{"formula": "PdAg2H2", "sg": "P-3m1", "xc": "linear response in PBEsol", "λ": 0.46}
{"formula": "cubic Li2RhIn", "sg": "F-43m, #216", "xc": "linear response in PBEsol", "λ": 0.26}
{"formula": "Li3Ga2", "sg": "R-3m", "xc": "linear response in r²SCAN", "λ": 0.37}
{"formula": "YC4", "sg": "Cmcm", "xc": "linear response in PBEsol", "λ": 0.36}
{"formula": "cubic Zr3Zn", "sg": "Pm-3m, #221", "xc": "linear response in PBEsol", "λ": 0.49}
{"formula": "Cu3Au-type PdCu3", "xc": "linear response in PBEsol", "λ": 0.12}
{"formula": "hexagonal LiTc3Pd2", "sg": "P-6m2, #187", "xc": "linear response in PBEsol", "λ": 0.86}
{"formula": "tetragonal Cu2TlIn6Bi", "sg": "P4mm, #99", "xc": "linear response in r²SCAN", "λ": 0.81}
{"formula": "cubic MgCdGa", "sg": "F-43m, #216", "xc": "linear response in PBEsol", "λ": 0.34}
{"formula": "cubic ScZr3N4", "sg": "Pm-3m, #221", "xc": "linear response in PBEsol", "λ": 0.51}
{"formula": "AcAu5In", "sg": "I-4m2", "xc": "linear response in PBEsol", "λ": 0.50}
{"formula": "tetragonal TiCuAl2", "sg": "P4/mmm, #123", "xc": "linear response in r²SCAN", "λ": 0.19}
{"formula": "La3Si4", "sg": "Immm", "xc": "linear response in PBEsol", "λ": 0.63}
{"formula": "cubic BaLa3Bi4", "sg": "Pm-3m, #221", "xc": "linear response in PBEsol", "λ": 0.29}
{"formula": "trigonal Ti5AlC3H", "sg": "P3m1, #156", "xc": "linear response in r²SCAN", "λ": 0.39}
{"formula": "Zr2NbIn", "sg": "P4/mmm", "xc": "linear response in PBEsol", "λ": 0.76}
{"formula": "cubic LiCuAs", "sg": "F-43m, #216", "xc": "linear response in PBEsol", "λ": 0.39}
{"formula": "Li5InB4", "sg": "P2/m", "xc": "linear response in PBEsol", "λ": 0.48}
{"formula": "hexagonal HfBe2", "sg": "P63/mmc, #194", "xc": "linear response in PBEsol", "λ": 0.23}
{"formula": "tetragonal LiCu2P2", "sg": "I4/mmm, #139", "xc": "linear response in r²SCAN", "λ": 0.22}
{"formula": "CaTi3Bi4", "sg": "Fmmm", "xc": "linear response in r²SCAN", "λ": 0.24}
{"formula": "PdAuSb2", "sg": "P-3m1", "xc": "linear response in PBEsol", "λ": 0.53}
{"formula": "tetragonal TiNb4MoSn2", "sg": "P-4m2, #115", "xc": "linear response in PBEsol", "λ": 1.52}
{"formula": "tetragonal Pt4Zn5Ge3", "sg": "P-42m, #111", "xc": "linear response in r²SCAN", "λ": 0.93}